Formula  Case  Method  Remark  Transition level above valence band of amorphous Si3N4 (+1/-1) [eV]
V_N near the interface of SiO$_{2}$ and Si$_{3}$N$_{4}$, with SiO$_{2}$ on top  0.7 Å into the a-Si$_{3}$N$_{4}$ from interface 1  DFT-r2SCAN  one site in one model; the defect moves or rebonds away from this site; the same calculation in HSE06 missed its lab check  2.43
N vacancy in the vicinity of the a-Si$_{3}$N$_{4}$/a-Al$_{2}$O$_{3}$ interface  d = 3.1 Å from interface 2 into a-Si$_{3}$N$_{4}$, local coordination 3 × Si  DFT-r2SCAN  one site in one model; not converged with the cell's size; the same calculation in HSE06 missed its lab check  2.12